DFT results

* MoSeTe (P63mc, #186), nanosheet, 2-layer-thick film: rVV10 (remark: doubtful) conduction band minimum below the vacuum level 3.7 eV